Within DD-r2SCAN, $\mathrm{Ge_{Zn}}$ in zinc telluride (net spin 0 μB at charge +2 and 1 μB at charge +1) (remark: such values missed their lab check) is found to have a vertical emission energy if radiative (electron capture at charge +2) of 1.58 eV, a vertical photoionization energy (electron release from charge +1) of 2.23 eV, a vertical emission energy if radiative (hole capture at charge +1) of 0.26 eV and a vertical photoionization energy (hole release from charge +2) of 0.91 eV.

Within optB88-vdW//rev-vdW-DF2, MoI$_4$(ads) on Mo$_3$Si(110) with Si termination and a precoverage of 17.7 Si/nm² (1.35 nm² cell) (remark: the same calculation in rev-vdW-DF2 missed its lab check on clean surfaces; the surface itself rearranges; the search may have missed a lower arrangement of the layer) is found to have an adsorption energy (negative if bound) of -3.26 eV.

Within HSE06, Rh on Sn's site in rutile SnO2 [P42/mnm] (charge +1, spin 1, about D2h symmetry, nucleus: Sn with 6 O at 2.05 to 2.13 Å, 3.73 Å from the atom with the most spin, mean of 4 alike) (remark: the isotropic part lacks core polarization) is found to have a principal ¹¹⁹Sn hyperfine value (smallest in size) of 13.0 MHz, a principal ¹¹⁹Sn hyperfine value (middle in size) of 13.5 MHz and a principal ¹¹⁹Sn hyperfine value (largest in size) of 14.5 MHz.

The ligand transfer F* + CF3COOH → CF3COO* + HF, which hands CF3COO to a top Li atom (originally bonded to 5 F) on LiF(100) (1.18 nm² cell) was studied in r2SCAN+rVV10 (remark: the ligand ends on another atom), where its zero-point correction to the reaction energy (from the separated reactants to the separated products) equals -0.08 eV.